Crystal	Space group	System	Functional	Remark	Result
hexagonal MoTe2	-	Sc incorporated on the Mo sublattice, Δμ_i = 0 for all elements, relative to the elemental phases	r2SCAN+rVV10 with HSE06 band edges	not checked against measurements	formation energy with Fermi level in mid gap -0.92 eV; most stable charge with Fermi level in mid gap -1 e
bare monoclinic ZrO2(-111)	-	etch step F2(g) → F (on 1 O and 1 Zr) + F (on 1 Zr), with the surface's Zr-O parted (F2 breaking its F-F bond), 1.33 nm² cell	r2SCAN+rVV10	not checked against measurements	reaction energy (from the separated reactants to the product) -2.47 eV
amorphous indium gallium oxide with an atomic In:Ga ratio of 1:5	-	O atom (bonded to 1 In and 2 Ga; 3.89 Å from the defect) at an O vacancy (charge 0; the missing O was bonded to 1 In and 2 Ga; nearest metals Ga at 1.5 Å, In at 1.8 Å, Ga at 2.3 Å, Ga at 3.2 Å and Ga at 3.4 Å)	DFT (r2SCAN)	such values missed their lab check; a learned potential made the glass; the sign means little, as η is near 1	quadrupole coupling C_Q of ¹⁷O -5.00 MHz; field-gradient asymmetry η 0.94
monoclinic HfO2	P21/c	interstitial Ir, charge 0, spin 1/2, about C1 symmetry, nucleus: Hf with 7 O at 2.11 to 2.25 Å and 1 Ir at 2.51 Å, 2.51 Å from the atom with the most spin	hybrid DFT (HSE06)	hardly checked against measurements for such a metal; this charge is never the stable one; the isotropic part lacks core polarization	isotropic ¹⁷⁷Hf hyperfine coupling a -12.2 MHz; axial ¹⁷⁷Hf hyperfine coupling b (A∥ = a + 2b) -0.84 MHz